Simulation summary

tetragonal La5Ag4Al (P4/mmm), (101) surface, film thickness 11.0 Å by DFT (LDA) (remark: doubtful: it includes the strain energy of another functional's geometry) -> specific surface energy 1.16 J m⁻²
monoclinic FePd2Ni6 (C2/m), (001) surface, film thickness 10.8 Å by EAM (force field) -> specific surface energy 1.64 J m⁻²
cubic Ca3Ni4In4 (I-43m), (001) surface, film thickness 11.5 Å by DFT-r2SCAN -> specific surface energy 1.18 J m⁻²
orthorhombic Pt2B (Fddd), (010) surface, film thickness 6.4 Å by DFT-HSE06 (remark: doubtful: it includes the strain energy of another functional's geometry) -> specific surface energy 1.56 J m⁻²
tetragonal Ti4NiGe3 (I4/mcm), (101) surface, film thickness 11.0 Å by DFT-PBEsol -> specific surface energy 1.92 J m⁻²
orthorhombic Pd3Ag4 (Immm), (100) surface, film thickness 4.2 Å by DFT-HSE06 (remark: doubtful: it includes the strain energy of another functional's geometry) -> specific surface energy 1.17 J m⁻²
cubic Cu2P (Fm-3m), (111) surface, film thickness 12.5 Å by BLYP (remark: doubtful: it includes the strain energy of another functional's geometry) -> specific surface energy 0.39 J m⁻²
orthorhombic Ti5Ge (Cmmm), (010) surface, film thickness 6.4 Å by LDA+SOC -> specific surface energy 2.17 J m⁻²
hexagonal YRhZn (P-62m), (10-10) surface, film thickness 12.2 Å by MACE-MPA-0 (machine-learned potential) -> specific surface energy 1.22 J m⁻²
YAgS2 (C2), (100) surface, 13.3 Å film by DFT-PBEsol -> specific surface energy 0.56 J m⁻²
tetragonal BaMgAgGe2 (I-4m2), (100) surface, film thickness 4.5 Å by r2SCAN+SOC (remark: doubtful: it includes the strain energy of another functional's geometry) -> specific surface energy 0.83 J m⁻²
tetragonal HfTaC2 (P4/nmm), (100) surface, film thickness 9.6 Å by PET-OMat-S (machine-learned potential) -> specific surface energy 3.09 J m⁻²
Ba2Au2Sn (Immm), (010) surface, 9.6 Å film by BEEF-vdW (remark: doubtful: it includes the strain energy of another functional's geometry) -> specific surface energy 0.43 J m⁻²
tetragonal MoCu5 (P4/mmm), (110) surface, film thickness 3.6 Å by DFT-r2SCAN -> specific surface energy 1.88 J m⁻²
monoclinic ordered Mg0.5Cd0.5Se (Cm), (010) surface, film thickness 8.5 Å by DFT-HSE06 -> specific surface energy 0.39 J m⁻²
monoclinic NbIr (P2_1/m), (001) surface, film thickness 19.5 Å by DFT-PBEsol -> specific surface energy 2.46 J m⁻²
ZrZn3 (P63/mmc), (0001) surface, 4.3 Å film by DFT (LDA) (remark: doubtful: it includes the strain energy of another functional's geometry) -> specific surface energy 1.66 J m⁻²
tetragonal MnPtCu2 (I4/mmm), (100) surface, film thickness 7.4 Å by PET-OMat-S (machine-learned potential) -> specific surface energy 1.70 J m⁻²
hexagonal Mg2PdAl (P6_3/mmc), (11-20) surface, film thickness 10.9 Å by PET-OMAD-S (machine-learned potential) -> specific surface energy 1.17 J m⁻²
AgInBi (Immm), (001) surface, 5.9 Å film by DFT (LDA) (remark: doubtful: it includes the strain energy of another functional's geometry) -> specific surface energy 0.85 J m⁻²
tetragonal KLi2F3 (I4/mmm), (100) surface, film thickness 7.5 Å by DFT-r2SCAN -> specific surface energy 0.50 J m⁻²
orthorhombic Bi2InSbTe6 (Imm2), (010) surface, film thickness 12.7 Å by DFT-r2SCAN (remark: doubtful: it includes the strain energy of another functional's geometry) -> specific surface energy 0.09 J m⁻²
trigonal CdGa2HfO6 (P-3m1), (11-20) surface, film thickness 6.8 Å by DFT-PBEsol -> specific surface energy 0.88 J m⁻²
rhombohedral Bi2SbTe (R-3m), (11-20) surface, film thickness 13.8 Å by PET-MAD-S 1.6 (machine-learned potential) -> specific surface energy 0.30 J m⁻²
tetragonal YNiSiN (P4/nmm), (100) surface, film thickness 9.0 Å by mBEEF (remark: doubtful: it includes the strain energy of another functional's geometry) -> specific surface energy 1.73 J m⁻²
tetragonal Ru3CoAl4 (I4/mmm), (100) surface, film thickness 6.2 Å by r2SCAN+rVV10 -> specific surface energy 2.64 J m⁻²
RhCu5Al6 (Cmmm), (010) surface, 6.3 Å film by DFT-r2SCAN -> specific surface energy 1.24 J m⁻²
tetragonal SrZn2InGa (I4mm), (100) surface, film thickness 8.8 Å by DFT-r2SCAN -> specific surface energy 0.89 J m⁻²
tetragonal ZrPd2Al5 (I4/mmm), (100) surface, film thickness 8.2 Å by MACE-MPA-0 (machine-learned potential) -> specific surface energy 1.52 J m⁻²
PtSn2 (P21/c), (010) surface, 6.6 Å film by DFT-PBEsol -> specific surface energy 0.90 J m⁻²
W5Ag (Cmmm), (010) surface, 13.9 Å film by r2SCAN+SOC -> specific surface energy 4.42 J m⁻²
cubic ZrNiCuAl (F-43m), (110) surface, film thickness 6.5 Å by PET-OMat-S (machine-learned potential) -> specific surface energy 1.70 J m⁻²